DFT results

Within HSE, ordered BeTe₀.₂S₀.₈ (space group P2₁, monoclinic) (carriers: holes) is found to have a HSE06 hole effective mass along the lightest direction of 0.62 m0, a HSE06 hole effective mass along the heaviest direction of 1.51 m0, an assured hole DOS mass mdh calculated with the HSE06 hybrid functional of 0.83 m0, a HSE06 hole complexity factor of 0.9, an assured valence-band Fermi surface complexity factor Nv*K* from HSE06 of 0.9 and a smallest HSE06 direct gap between the top two valence bands near the band edge of 0.10 eV.

Within HSE, MgBeTe₂ (space group Pna2₁, orthorhombic) (carriers: holes) is found to have a HSE06 hole effective mass along the lightest direction of 0.43 m0, a HSE06 hole effective mass along the heaviest direction of 0.94 m0, an assured hole DOS mass mdh calculated with the HSE06 hybrid functional of 0.60 m0, a HSE06 hole complexity factor of 0.9, an assured valence-band Fermi surface complexity factor Nv*K* from HSE06 of 0.9 and a smallest HSE06 direct gap between the top two valence bands near the band edge of 0.03 eV.